Relaxed structures from a DFT study of the reaction Si-CH3 + H2S → Si-SH + CH4 of one molecule with one Si-CH3 bond in organosilicate glass (SiCOH) with one methyl group to three Si (modelled as Si30C10O55H30)

They can include metastable forms, forms that only their symmetry keeps from distorting, and reference structures, such as a clean host or a free molecule. Many lattices were held, and may come from another functional. Learned potentials proposed many of the starting structures, and made any amorphous part.

A cell of the film with the gas or its products, at a minimum along the reaction's path (10 C, 32 H, 55 O, 1 S and 30 Si atoms), relaxed in r2SCAN+rVV10:
128
Lattice="12.0529 -0.1665 0.149 -0.1665 11.8521 0.194 0.1479 0.1981 12.4905" pbc="T T T"
O 10.383 0.175 0.331
H 9.476 9.689 0.306
C 8.397 9.537 0.369
H 2.803 4.038 0.561
O 3.578 9.211 0.662
O 4.129 1.253 0.756
Si 2.546 1.622 0.787
Si 8.596 5.451 0.857
H 7.974 10.392 0.902
H 8.21 8.65 0.977
O 5.492 7.427 1.141
C 2.26 3.378 1.246
H 1.195 3.632 1.196
O 6.574 2.113 1.268
H 10.152 7.297 1.262
O 9.23 2.211 1.506
H 2.643 6.382 1.721
O 1.778 0.608 1.826
Si 10.033 0.835 1.76
Si 5.353 1.191 1.786
O 7.817 4.379 1.807
Si 4.239 8.243 1.794
C 9.566 6.617 1.887
Si 7.822 2.795 2.048
O 5.708 11.518 2.178
H 2.615 3.58 2.262
H 10.264 6.025 2.489
C 3.013 7.068 2.489
O 11.371 1.143 2.62
H 8.955 7.209 2.573
O 8.899 11.651 2.712
H 2.157 7.605 2.906
Si 0.647 0.512 2.979
O 4.823 9.164 3.005
O 4.835 1.729 3.238
H 3.464 6.47 3.287
H 11.718 7.727 3.284
Si 5.608 10.488 3.438
O 0.041 10.827 3.451
O 7.711 2.449 3.611
O 7.117 10.136 3.918
H 7.465 5.818 4.119
Si 8.494 10.961 4.114
O 1.197 1.175 4.34
C 11.698 7.958 4.351
O 9.66 9.942 4.533
H 0.633 7.902 4.62
O 4.82 11.265 4.641
Si 4.879 1.025 4.707
Si 11.272 9.715 4.65
H 9.06 5.353 4.77
H 10.967 7.295 4.825
O 8.47 0.308 5.003
C 8.15 5.923 4.962
Si 7.723 1.753 5.059
H 8.382 6.98 5.114
O 3.571 1.442 5.516
O 6.185 1.537 5.522
Si 1.963 1.497 5.735
H 1.706 3.946 5.684
H 7.676 5.53 5.863
O 8.52 2.747 6.026
S 5.299 7.251 6.004
H 4.393 8.237 6.127
O 11.676 10.163 6.154
C 1.428 3.134 6.363
H 0.34 3.152 6.491
O 1.643 0.353 6.834
H 11.892 6.678 7.041
H 1.883 3.328 7.34
Si 8.882 3.231 7.51
O 9.716 4.61 7.466
H 0.685 5.54 7.742
Si 11.176 10.157 7.683
O 7.647 8.198 7.813
Si 6.108 7.689 7.919
O 10.236 8.866 7.904
C 12.017 6.186 8.01
O 3.073 10.282 8.031
O 10.331 11.484 8.023
O 9.793 2.09 8.225
O 7.505 3.41 8.341
H 3.499 4.811 8.339
Si 1.783 11.236 8.265
O 7.946 0.169 8.36
O 5.209 8.867 8.531
O 0.46 10.3 8.466
Si 10.413 5.54 8.622
H 0.383 7.088 8.554
Si 9.495 0.557 8.659
Si 8.988 8.24 8.724
O 6.072 6.392 8.895
Si 4.336 10.104 9.043
O 5.212 11.466 8.982
H 2.966 6.3 9.127
O 9.394 6.723 9.085
C 3.449 5.333 9.301
O 2.293 0.255 9.401
Si 6.744 0.132 9.472
Si 7.066 3.138 9.881
O 10.61 4.603 9.925
H 2.818 4.748 9.978
Si 5.15 5.551 9.953
O 8.761 9.154 10.037
O 6.549 1.62 10.065
O 5.856 4.121 10.236
O 9.675 0.453 10.271
O 3.838 9.777 10.538
H 1.263 8.057 10.616
O 12.15 0.317 10.81
O 8.361 3.39 10.82
O 6.976 10.97 10.847
Si 1.674 0.305 10.896
Si 9.88 3.856 11.148
Si 7.728 9.588 11.23
Si 10.784 0.952 11.338
O 6.562 8.455 11.279
O 10.806 2.562 11.444
O 5.124 6.314 11.398
H 2.464 7.092 11.501
C 1.837 7.988 11.547
O 2.191 1.568 11.751
Si 2.844 9.509 11.792
O 1.845 10.795 11.892
Si 6.238 7.175 12.201
O 9.812 4.865 12.402
O 7.611 6.352 12.421
H 1.121 7.862 12.367

A cell of the film after the reaction, with the volatile product taken out (9 C, 28 H, 55 O, 1 S and 30 Si atoms), relaxed in r2SCAN+rVV10:
123
Lattice="12.0529 -0.1665 0.149 -0.1665 11.8521 0.194 0.1479 0.1981 12.4905" pbc="T T T"
O 10.253 0.132 0.29
H 2.758 4.031 0.599
O 3.676 9.186 0.563
C 8.167 9.538 0.615
O 4.076 1.238 0.735
H 9.241 9.721 0.673
Si 2.493 1.615 0.798
Si 8.604 5.44 0.809
H 7.662 10.39 1.075
O 6.499 2.183 1.213
H 1.148 3.622 1.226
H 10.108 7.338 1.226
O 5.529 7.399 1.173
H 7.932 8.653 1.211
C 2.212 3.366 1.277
O 9.157 2.193 1.462
Si 9.965 0.822 1.722
H 2.663 6.407 1.731
O 1.741 0.59 1.843
Si 5.305 1.242 1.758
O 7.813 4.401 1.783
C 9.587 6.595 1.835
Si 4.272 8.259 1.764
Si 7.767 2.817 2.003
O 5.716 11.591 2.181
H 2.566 3.557 2.295
H 10.337 6.006 2.373
O 11.329 1.148 2.534
C 3.003 7.139 2.471
H 8.978 7.117 2.579
O 8.869 11.661 2.75
H 2.134 7.708 2.814
Si 0.58 0.531 2.972
O 4.845 9.21 2.958
O 4.767 1.793 3.196
H 11.59 7.796 3.201
H 3.412 6.593 3.327
Si 5.569 10.556 3.43
O -0.039 10.862 3.502
O 7.628 2.456 3.559
O 7.056 10.212 3.994
Si 8.449 11.027 4.172
O 1.092 1.237 4.327
C 11.588 7.973 4.279
H 0.525 7.884 4.522
O 9.599 10.009 4.636
O 4.719 11.323 4.593
Si 4.79 1.084 4.663
H 10.857 7.296 4.732
Si 11.207 9.718 4.684
O 8.425 0.401 5.029
Si 7.634 1.824 5.033
H 6.364 8.015 5.449
O 3.483 1.514 5.464
O 6.098 1.579 5.486
Si 1.879 1.549 5.715
H 1.598 3.995 5.685
O 8.375 2.88 5.976
S 6.098 6.83 6.032
O 11.668 10.035 6.203
C 1.337 3.176 6.363
H 0.251 3.18 6.504
O 1.591 0.395 6.812
H 11.82 6.729 7.074
H 1.802 3.368 7.335
Si 8.783 3.29 7.472
O 9.59 4.687 7.451
H 0.604 5.528 7.681
Si 11.187 10.168 7.732
O 10.371 11.544 7.941
C 11.955 6.179 8.011
Si 6.21 7.615 7.993
O 3.068 10.36 7.97
O 9.731 2.124 8.096
O 10.235 8.925 8.107
O 7.617 8.396 8.208
Si 1.784 11.299 8.25
O 7.972 0.124 8.325
O 5.032 8.684 8.269
O 7.44 3.4 8.363
H 3.513 4.7 8.411
O 0.476 10.354 8.501
Si 9.506 0.593 8.574
Si 10.352 5.536 8.628
H 0.352 7.032 8.586
Si 4.326 9.973 8.921
O 6.07 6.338 8.981
Si 9.036 8.283 8.978
O 5.312 11.256 8.951
H 2.968 6.204 9.168
O 9.387 6.723 9.182
O 2.283 0.334 9.379
C 3.456 5.243 9.361
Si 6.619 11.891 9.642
Si 7.039 3.056 9.899
O 10.556 4.515 9.868
O 6.502 1.534 10.004
H 2.826 4.663 10.043
Si 5.149 5.483 10.026
O 9.716 0.499 10.179
O 5.862 4.056 10.329
O 8.93 9.084 10.38
O 3.821 9.604 10.407
H 1.167 8.059 10.704
O 8.362 3.252 10.818
O 12.145 0.216 10.873
Si 1.687 0.304 10.887
O 7.075 10.957 10.868
Si 9.869 3.781 11.123
Si 10.778 0.913 11.32
O 6.535 8.452 11.285
O 10.843 2.524 11.448
Si 7.726 9.567 11.383
O 5.108 6.277 11.454
H 2.372 7.06 11.543
C 1.793 7.987 11.6
Si 2.886 9.463 11.726
O 2.131 1.581 11.762
O 1.966 10.803 11.835
Si 6.236 7.159 12.211
O 9.791 4.823 12.349
O 7.626 6.355 12.376
H 1.125 7.921 12.465

A cell of the film after the gas was taken out (10 C, 30 H, 55 O and 30 Si atoms), relaxed in r2SCAN+rVV10:
125
Lattice="12.0529 -0.1665 0.149 -0.1665 11.8521 0.194 0.1479 0.1981 12.4905" pbc="T T T"
O 10.428 0.083 0.245
O 3.845 9.143 0.524
C 8.376 9.482 0.531
H 2.954 3.981 0.555
H 9.452 9.653 0.572
O 4.256 1.181 0.682
Si 2.676 1.565 0.747
Si 8.769 5.39 0.76
H 7.889 10.336 1.006
O 5.701 7.354 1.125
H 8.142 8.596 1.126
O 6.684 2.111 1.167
C 2.408 3.316 1.234
H 1.345 3.579 1.189
H 10.284 7.274 1.193
O 9.342 2.149 1.425
Si 10.143 0.771 1.677
Si 5.484 1.175 1.707
O 7.973 4.345 1.726
H 2.818 6.371 1.667
Si 4.444 8.211 1.717
O 1.922 0.541 1.791
C 9.75 6.535 1.798
Si 7.943 2.762 1.956
O 5.884 11.522 2.131
H 2.769 3.501 2.251
H 10.492 5.941 2.342
C 3.172 7.087 2.416
O 11.508 1.09 2.489
H 9.139 7.064 2.535
O 9.04 11.614 2.7
H 2.312 7.658 2.777
Si 0.762 0.474 2.92
O 5.015 9.149 2.923
O 4.947 1.731 3.145
H 11.753 7.738 3.162
H 3.583 6.52 3.257
Si 5.746 10.494 3.387
O 0.149 10.802 3.444
O 7.804 2.416 3.516
O 7.236 10.162 3.945
Si 8.626 10.976 4.122
C 11.76 7.92 4.238
O 1.273 1.176 4.278
H 0.697 7.826 4.476
O 4.895 11.266 4.548
Si 4.968 1.026 4.614
Si 11.389 9.67 4.633
O 9.782 9.964 4.582
H 11.027 7.251 4.7
O 8.605 0.353 4.979
Si 7.811 1.773 4.986
O 3.662 1.464 5.414
O 6.274 1.525 5.437
H 6.329 7.76 5.449
H 1.738 3.932 5.613
Si 2.058 1.491 5.665
O 8.546 2.832 5.934
H 6.949 6.178 5.95
H 5.209 6.501 5.998
O 11.852 9.998 6.149
C 6.197 6.943 6.165
C 1.511 3.118 6.309
H 0.429 3.107 6.481
O 1.773 0.341 6.766
H 12.01 6.681 7.047
H 2 3.331 7.265
Si 8.961 3.234 7.431
O 9.761 4.637 7.401
H 0.777 5.455 7.628
Si 11.357 10.113 7.677
C 0.085 6.278 7.823
Si 6.365 7.547 7.891
O 3.233 10.298 7.93
O 10.528 11.48 7.895
O 9.91 2.067 8.049
O 10.413 8.858 8.028
O 7.805 8.291 8.076
O 5.206 8.633 8.223
Si 1.954 11.244 8.206
O 8.135 0.085 8.281
O 7.619 3.35 8.322
H 3.686 4.647 8.37
Si 9.673 0.537 8.53
O 0.641 10.306 8.454
Si 10.528 5.48 8.584
H 0.543 6.945 8.561
O 6.25 6.299 8.936
Si 9.197 8.223 8.887
Si 4.499 9.917 8.875
O 5.474 11.211 8.899
H 3.146 6.163 9.11
O 9.572 6.673 9.136
O 2.453 0.283 9.332
C 3.633 5.203 9.313
Si 6.778 11.849 9.594
O 10.721 4.455 9.819
Si 7.206 3.011 9.855
O 6.659 1.492 9.955
H 3.002 4.632 10.003
Si 5.329 5.447 9.973
O 9.887 0.446 10.134
O 6.034 4.016 10.282
O 9.069 9.052 10.269
O 3.996 9.558 10.366
O 0.265 0.339 10.677
H 1.331 8.029 10.662
Si 1.86 0.259 10.84
O 8.528 3.198 10.779
O 7.232 10.918 10.823
Si 10.034 3.728 11.08
O 6.703 8.41 11.237
Si 10.949 0.863 11.273
Si 7.895 9.524 11.31
O 11.01 2.475 11.406
O 5.278 6.233 11.407
H 2.539 7.019 11.485
C 1.962 7.947 11.553
O 2.306 1.537 11.714
Si 3.06 9.42 11.683
O 2.14 10.76 11.793
Si 6.406 7.116 12.16
O 9.959 4.776 12.301
O 7.797 6.312 12.327
H 1.299 7.875 12.422

A cell of the film with the gas or its products, at a minimum along the reaction's path (10 C, 32 H, 55 O, 1 S and 30 Si atoms), relaxed in r2SCAN+rVV10:
128
Lattice="11.9381 -0.1924 -0.2767 -0.1928 12.2302 -0.2485 -0.2786 -0.251 11.684" pbc="T T T"
C 9.14 9.791 -0.32
O 3.021 9.255 -0.191
O 5.832 3.161 -0.083
O 1.307 11.21 -0.113
O 3.391 4.223 -0.027
O 0.799 4.622 0.001
O 2.413 6.679 0.085
Si 7.437 10.284 0.139
Si 4.267 2.881 0.225
H 0.014 1.617 0.275
Si 2.215 5.146 0.608
O 10.36 5.138 0.605
H 9.774 9.81 0.569
O 7.764 4.754 0.725
O 4.828 7.481 0.663
O 7.417 11.711 0.944
H 1.494 2.102 1.106
C 0.6 1.48 1.187
O 6.811 9.175 1.152
Si 0.877 11.966 1.249
H 11.747 7.725 1.544
H 9.494 2.253 1.587
Si 9.142 4.695 1.586
O 11.588 10.911 1.617
O 4.155 2.542 1.831
Si 5.792 8.099 1.779
H 0.018 1.856 2.034
H 1.447 8.497 2.177
C 9.457 3.05 2.338
C 2.208 5.075 2.447
O 6.623 6.896 2.434
O 2.079 11.933 2.375
Si 6.865 -0.053 2.539
O 6.49 1.506 2.457
O 5.288 11.35 2.527
C 0.434 8.396 2.583
H 2.074 4.047 2.798
O 8.988 5.806 2.776
Si 11.687 9.826 2.827
H 10.407 3.051 2.883
H 3.153 5.45 2.857
H 1.396 5.685 2.856
O 4.872 8.78 2.929
Si 5.252 2.393 3
H 8.668 2.791 3.051
O 5.871 3.825 3.442
O 10.173 9.674 3.369
Si 7.776 6.588 3.509
H 0.493 7.734 3.455
Si 4.86 10.229 3.625
O 7.621 11.923 3.586
Si 2.107 11.485 3.939
O 8.327 7.954 4.15
O 3.388 10.528 4.192
O 4.596 1.731 4.324
O 0.727 10.691 4.254
Si 9.399 9.051 4.631
O 7.121 5.728 4.715
O 5.966 10.275 4.821
Si 6.26 4.385 4.91
Si 7.323 11.164 4.984
H 10.207 5.292 5.076
O 2.432 0.533 5.186
O 8.588 10.245 5.362
Si 3.738 1.37 5.648
O 10.479 8.416 5.629
H 11.605 -0.178 5.709
O 7.195 3.272 5.679
O 4.881 4.685 5.719
C 10.149 5.593 6.127
S 11.256 1.032 6.179
O 7.287 -0.005 6.428
H 9.983 0.662 6.387
O 3.302 2.709 6.446
H 9.093 5.697 6.397
O 0.713 7.17 6.357
Si 11.054 7.153 6.458
O 4.65 0.443 6.614
H 10.567 4.779 6.73
Si 3.737 4.229 6.788
O 2.408 5.154 6.753
H 7.435 9.087 7.179
Si 7.404 3.139 7.29
Si 1.882 6.585 7.318
Si 6.066 0.46 7.397
O 3.174 7.573 7.359
O 6.387 1.986 7.835
O 8.886 2.808 7.858
O 7.003 4.598 7.854
O 10.948 7.565 8.035
O 5.606 6.752 8.181
C 7.641 9.434 8.194
H 2.196 9.762 8.226
H 8.508 10.099 8.155
O 4.403 4.381 8.27
O 5.816 11.705 8.419
Si 4.353 7.749 8.459
O 4.845 9.272 8.462
Si 5.755 5.213 8.666
H 1.19 11.132 8.699
O 1.221 6.49 8.812
H 7.921 8.548 8.774
Si 6.123 10.178 8.915
C 2.029 10.498 9.016
H 2.917 11.131 9.075
H 8.751 0.225 9.371
H 10.496 0.539 9.363
Si 9.168 2.61 9.479
Si -0.021 7.295 9.53
C 9.544 0.843 9.809
H 3.677 1.484 9.805
O 3.766 7.252 9.869
O 10.36 3.599 9.956
O 6.089 5.079 10.238
O 11.104 6.12 10.232
O 7.804 3.033 10.261
O 0.431 8.602 10.362
O 6.176 10.196 10.537
Si 1.562 9.755 10.632
H 9.316 10.208 10.627
C 3.452 1.235 10.849
H 9.567 0.636 10.884
H 2.385 1.011 10.915
Si 10.996 4.689 10.972
H 8.877 8.523 10.957
H 4.014 0.33 11.105
Si 6.738 3.881 11.132
Si 3.29 7.483 11.384

A cell of the film with the gas or its products, at a minimum along the reaction's path (10 C, 32 H, 55 O, 1 S and 30 Si atoms), relaxed in r2SCAN+rVV10:
128
Lattice="11.9381 -0.1924 -0.2767 -0.1928 12.2302 -0.2485 -0.2786 -0.251 11.684" pbc="T T T"
H 9.115 0.605 -0.151
O 5.914 3.04 -0.103
Si 3.497 7.684 -0.088
O 3.496 4.234 0.012
O 0.856 4.477 0.017
O 2.951 9.203 -0.018
C 9.015 9.656 0.034
O 2.312 6.609 0.101
O 1.299 11.194 0.121
Si 4.337 2.86 0.244
H 10.105 1.98 0.415
Si 7.31 10.233 0.387
H 0.415 1.745 0.483
Si 2.243 5.067 0.639
C 9.4 1.201 0.714
O 10.441 4.936 0.712
O 7.898 4.455 0.847
H 9.551 9.553 0.982
H 8.499 1.649 1.128
O 4.537 7.374 1.094
O 6.516 9.096 1.222
O 7.311 11.568 1.305
H 9.867 0.56 1.462
C 0.858 1.522 1.456
H 1.823 2.031 1.514
Si 0.946 11.966 1.501
Si 9.226 4.683 1.746
O 4.219 2.535 1.849
H -0.146 8.045 1.921
O 11.591 11.003 1.861
Si 5.624 8.057 2.047
H 0.215 1.949 2.232
H 1.475 8.592 2.388
C 2.22 5.021 2.479
O 6.558 6.887 2.616
O 2.137 11.817 2.632
O 6.464 1.469 2.682
O 8.994 5.972 2.713
C 0.443 8.473 2.74
Si 6.799 -0.089 2.865
H 2.101 4.002 2.858
H 3.151 5.432 2.887
H 1.387 5.623 2.858
O 5.215 11.35 2.916
Si 11.682 9.882 3.044
Si 5.226 2.417 3.097
S 9.667 3.095 3.089
O 4.86 8.761 3.288
O 5.822 3.866 3.513
Si 7.794 6.615 3.598
H 0.463 7.757 3.57
O 10.161 9.696 3.558
O 7.581 11.921 3.893
Si 4.83 10.203 4
H 9.488 3.874 4.167
Si 2.103 11.458 4.223
O 8.332 7.959 4.292
O 4.468 1.833 4.397
O 0.697 10.706 4.509
O 3.354 10.484 4.571
O 7.252 5.648 4.779
Si 9.406 9.042 4.817
Si 6.259 4.393 4.977
H 10.561 5.378 5.072
O 5.962 10.254 5.172
Si 7.332 11.139 5.285
O 2.434 0.559 5.404
O 8.598 10.201 5.598
O 7.12 3.226 5.744
Si 3.74 1.44 5.782
O 4.909 4.767 5.817
O 10.497 8.389 5.791
C 10.368 5.564 6.135
H 9.287 5.577 6.303
O 3.352 2.779 6.609
Si 11.138 7.157 6.613
O 0.82 7.285 6.579
O 7.346 -0.028 6.732
O 4.729 0.53 6.688
H 10.789 4.728 6.703
Si 3.8 4.304 6.927
O 2.46 5.217 6.932
Si 7.411 3.174 7.342
H 7.462 9.183 7.438
Si 1.96 6.642 7.538
Si 6.076 0.521 7.583
O 3.278 7.58 7.645
O 8.925 2.888 7.814
O 7.059 4.659 7.872
O 6.419 2.052 7.99
O 10.941 7.484 8.201
H 10.579 0.813 8.409
O 4.495 4.462 8.398
O 5.735 6.81 8.444
C 7.65 9.571 8.441
H 2.156 9.744 8.435
H 8.511 10.24 8.39
O 5.714 11.795 8.619
Si 4.456 7.769 8.742
O 4.877 9.312 8.725
Si 5.879 5.237 8.805
H 1.165 11.13 8.892
O 1.27 6.536 9.019
H 7.93 8.708 9.054
Si 6.109 10.293 9.135
H 9.158 0.145 9.203
C 1.995 10.49 9.218
C 9.972 0.869 9.32
H 2.891 11.11 9.275
Si 9.305 2.583 9.393
Si -0.019 7.286 9.716
H 3.604 1.473 9.839
O 10.418 3.631 9.93
H 10.586 0.569 10.168
O 3.939 7.248 10.173
O 7.951 2.852 10.278
O 6.312 4.971 10.339
O 11.149 6.096 10.438
O 0.352 8.63 10.532
O 6.174 10.358 10.749
Si 1.511 9.75 10.83
C 3.433 1.233 10.895
H 2.367 1.034 11.027
Si 11.057 4.605 11.047
H 3.992 0.319 11.123
H 9.305 10.104 11.098
Si 6.896 3.696 11.178
H 8.736 8.428 11.223

A cell of the film after the reaction, with the volatile product taken out (9 C, 28 H, 55 O, 1 S and 30 Si atoms), relaxed in r2SCAN+rVV10:
123
Lattice="11.9381 -0.1924 -0.2767 -0.1928 12.2302 -0.2485 -0.2786 -0.251 11.684" pbc="T T T"
Si 3.629 7.733 -0.158
C 9.178 9.792 -0.151
O 3.09 9.256 -0.018
O 3.431 4.209 0.142
O 0.854 4.634 0.113
O 1.358 11.198 0.065
O 2.471 6.678 0.218
O 5.92 3.293 0.269
Si 7.465 10.256 0.3
H 0.157 1.663 0.413
Si 4.354 2.915 0.449
H 9.806 9.834 0.741
O 7.884 4.967 0.781
Si 2.259 5.151 0.753
O 10.503 5.278 0.812
O 4.889 7.457 0.799
O 7.413 11.688 1.09
H 1.674 2.077 1.22
C 0.745 1.511 1.32
O 6.859 9.146 1.326
Si 0.938 11.985 1.414
H 11.752 7.809 1.581
Si 9.219 4.825 1.681
O 11.613 10.981 1.782
Si 5.826 8.075 1.939
O 4.172 2.553 2.043
H 0.193 1.938 2.162
S 9.602 2.844 2.298
H 1.454 8.539 2.269
O 2.13 11.916 2.549
O 6.5 1.473 2.623
C 2.218 5.089 2.591
O 6.641 6.872 2.617
Si 6.872 -0.091 2.694
H 8.348 2.64 2.748
C 0.431 8.438 2.651
O 5.294 11.321 2.688
H 2.05 4.066 2.942
H 3.167 5.44 3.015
H 1.417 5.722 2.983
O 9.028 5.819 2.951
O 4.888 8.753 3.076
Si 5.283 2.374 3.194
Si -0.237 10.047 3.236
H 0.463 7.736 3.493
O 10.184 9.682 3.496
O 5.955 3.789 3.615
Si 7.803 6.589 3.688
O 7.637 11.893 3.733
Si 4.876 10.197 3.788
Si 2.133 11.458 4.111
O 8.348 7.962 4.311
O 3.411 10.495 4.369
O 0.75 10.667 4.402
O 4.645 1.713 4.523
Si 9.43 9.062 4.772
O 7.172 5.713 4.893
O 5.995 10.242 4.972
Si 6.326 4.36 5.086
Si 7.343 11.147 5.14
H 10.232 5.273 5.266
O 2.466 0.508 5.356
O 8.618 10.243 5.52
O 10.523 8.419 5.749
Si 3.76 1.349 5.831
O 7.263 3.257 5.861
O 4.93 4.648 5.869
C 10.183 5.608 6.307
O 0.754 7.173 6.475
O 7.286 -0.018 6.571
O 3.31 2.7 6.601
H 9.13 5.727 6.583
Si 11.101 7.17 6.591
O 4.658 0.434 6.822
Si 3.766 4.217 6.926
H 10.598 4.809 6.932
O 2.454 5.165 6.866
H 7.503 9.084 7.34
Si 1.925 6.594 7.433
Si 7.449 3.125 7.474
O 3.209 7.59 7.485
Si 6.094 0.448 7.57
O 6.421 1.974 8.002
O 7.026 4.587 8.02
O 8.919 2.809 8.073
O 11.019 7.609 8.164
O 5.628 6.743 8.299
H 8.567 10.09 8.33
O 4.417 4.374 8.412
C 7.701 9.424 8.359
H 2.299 9.817 8.401
Si 4.39 7.757 8.584
O 4.9 9.273 8.578
O 5.875 11.699 8.599
Si 5.766 5.21 8.803
O 1.27 6.492 8.93
H 7.975 8.536 8.938
H 1.307 11.188 8.894
Si 6.175 10.162 9.07
C 2.134 10.538 9.206
H 3.03 11.158 9.288
H 8.778 0.244 9.641
H 10.52 0.57 9.629
Si 9.169 2.632 9.7
Si 0.047 7.32 9.652
H 3.893 1.527 10.001
O 3.808 7.277 10.002
C 9.565 0.878 10.066
O 10.332 3.651 10.188
O 7.779 3.051 10.436
O 6.066 5.098 10.381
O 11.163 6.151 10.351
O 0.52 8.614 10.489
O 6.204 10.142 10.693
Si 1.641 9.766 10.8
H 9.342 10.214 10.794
C 3.673 1.251 11.039
H 9.591 0.703 11.147
H 2.624 0.949 11.09
Si 11.057 4.744 11.13
H 8.94 8.521 11.134
H 4.296 0.385 11.293
Si 6.776 3.967 11.306

A cell of the film after the reaction, with the volatile product taken out (9 C, 28 H, 55 O, 1 S and 30 Si atoms), relaxed in r2SCAN+rVV10:
123
Lattice="11.9381 -0.1924 -0.2767 -0.1928 12.2302 -0.2485 -0.2786 -0.251 11.684" pbc="T T T"
Si 3.631 7.743 -0.152
C 9.185 9.816 -0.162
O 3.091 9.265 -0.022
O 0.865 4.641 0.099
O 1.368 11.217 0.06
O 3.444 4.224 0.151
O 2.478 6.689 0.245
H 11.844 1.418 0.319
O 5.925 3.284 0.252
Si 7.472 10.272 0.297
Si 4.357 2.917 0.436
H 9.822 9.876 0.722
O 7.894 4.94 0.788
Si 2.262 5.156 0.759
O 10.513 5.26 0.816
O 4.902 7.479 0.793
H 1.57 2.059 0.975
O 7.418 11.704 1.089
C 0.702 1.504 1.336
O 6.877 9.16 1.327
Si 0.939 11.987 1.418
H 11.756 7.784 1.608
Si 9.23 4.808 1.689
O 11.627 10.959 1.779
Si 5.842 8.088 1.935
O 4.179 2.536 2.026
H 0.365 1.979 2.262
S 9.625 2.833 2.32
H 1.46 8.512 2.286
O 6.512 1.484 2.638
C 2.2 5.066 2.595
O 6.657 6.878 2.602
O 2.132 11.927 2.551
Si 6.882 -0.081 2.698
C 0.438 8.418 2.672
O 5.304 11.332 2.691
H 8.383 2.64 2.803
H 2.029 4.036 2.924
H 3.143 5.409 3.037
H 1.394 5.69 2.99
O 9.03 5.804 2.955
O 4.907 8.761 3.076
Si 5.281 2.379 3.188
Si -0.226 10.035 3.24
H 0.469 7.726 3.521
O 10.194 9.68 3.498
O 5.938 3.801 3.609
Si 7.808 6.586 3.683
O 7.651 11.895 3.733
Si 4.887 10.205 3.788
Si 2.139 11.462 4.111
O 8.36 7.956 4.308
O 3.419 10.498 4.364
O 0.76 10.664 4.402
O 4.635 1.726 4.518
Si 9.438 9.059 4.772
O 7.159 5.721 4.887
O 6.003 10.251 4.976
Si 6.314 4.367 5.081
Si 7.355 11.149 5.141
H 10.231 5.275 5.274
O 2.47 0.507 5.362
O 8.625 10.239 5.52
Si 3.764 1.351 5.832
O 10.53 8.419 5.752
O 7.255 3.265 5.851
O 4.921 4.652 5.872
C 10.175 5.613 6.315
O 0.753 7.164 6.486
O 7.304 -0.016 6.574
O 3.318 2.695 6.619
H 9.121 5.739 6.581
Si 11.1 7.17 6.6
O 4.674 0.433 6.808
Si 3.767 4.216 6.938
H 10.58 4.812 6.945
O 2.45 5.157 6.887
H 7.488 9.075 7.338
Si 1.923 6.59 7.447
Si 7.451 3.132 7.464
O 3.21 7.584 7.491
Si 6.105 0.45 7.565
O 6.431 1.977 7.996
O 7.028 4.593 8.012
O 8.926 2.824 8.057
O 11.018 7.614 8.171
O 5.631 6.749 8.309
H 8.561 10.077 8.321
O 4.425 4.377 8.421
C 7.691 9.416 8.356
H 2.282 9.808 8.397
Si 4.388 7.757 8.592
O 4.892 9.275 8.591
O 5.878 11.7 8.593
Si 5.774 5.215 8.807
O 1.268 6.499 8.945
H 7.964 8.528 8.935
H 1.293 11.183 8.885
Si 6.172 10.164 9.071
C 2.122 10.536 9.197
H 3.018 11.156 9.268
H 8.84 0.244 9.519
H 10.569 0.598 9.678
Si 9.178 2.636 9.683
Si 0.043 7.328 9.662
C 9.572 0.878 10.033
H 3.857 1.59 9.964
O 3.802 7.271 10.007
O 10.338 3.655 10.179
O 7.787 3.046 10.423
O 6.084 5.099 10.383
O 11.157 6.158 10.361
O 0.514 8.622 10.501
O 6.205 10.151 10.694
Si 1.639 9.775 10.8
H 9.336 10.23 10.767
C 3.668 1.277 10.998
H 9.503 0.672 11.106
H 2.628 0.949 11.064
Si 11.062 4.743 11.127
H 8.951 8.54 11.137
H 4.316 0.419 11.21
Si 6.787 3.958 11.302
